Simulation summary

According to r2SCAN, V3BiSr2O11 [P-1, #2] has an elastic constant (C24) of 8.5 GPa, an elastic constant (C25) of 1.2 GPa, an elastic constant (C26) of 5.1 GPa, an elastic constant (C34) of 2.5 GPa, an elastic constant (C35) of -3.0 GPa and an elastic constant (C36) of 1.9 GPa. At the r2SCAN+rVV10 level, ordered Ba1.5Sr0.5Cu [C2/m, #12] shows an elastic constant (C46) of -1.9 GPa. According to r2SCAN, Bi4Nb5 [I4/m, #87] has an elastic constant (C16) of -0.5 GPa. According to r2SCAN, AlPd8Si2 [C2/m, #12] has an elastic constant (C11) of 201 GPa, an elastic constant (C12) of 143 GPa, an elastic constant (C13) of 137 GPa, an elastic constant (C22) of 243 GPa, an elastic constant (C23) of 175 GPa and an elastic constant (C33) of 212 GPa. According to r2SCAN, Ag3TeS [P-1, #2] has an elastic constant (C11) of 70.0 GPa, an elastic constant (C12) of 27.1 GPa, an elastic constant (C13) of 32.9 GPa, an elastic constant (C22) of 40.6 GPa, an elastic constant (C23) of 24.5 GPa and an elastic constant (C33) of 38.2 GPa. At the r2SCAN+U level, PbFeO4B [Pnma, #62] shows an elastic constant (C44) of 70.5 GPa, an elastic constant (C55) of 61.7 GPa and an elastic constant (C66) of 48.3 GPa. According to r2SCAN+U+rVV10, Mn3NiO8 [R-3m, #166] has an elastic constant (C11) of 374 GPa, an elastic constant (C12) of 71.5 GPa, an elastic constant (C13) of 22.9 GPa, an elastic constant (C33) of 49.4 GPa, an elastic constant (C44) of 13.4 GPa and an elastic constant (C14) of 3.6 GPa. At the r2SCAN+U level, FeP2O7 [P21, #4] shows an elastic constant (C11) of 119 GPa, an elastic constant (C12) of 51.8 GPa, an elastic constant (C13) of 35.6 GPa, an elastic constant (C22) of 94.7 GPa, an elastic constant (C23) of 47.1 GPa and an elastic constant (C33) of 69.4 GPa.